DFT results

DFT (r2SCAN) predicts that sulvanite-type Cu3TaS4 (P-43m) has a calculated minimum vertical gap between the valence and conduction bands of 2.54 eV.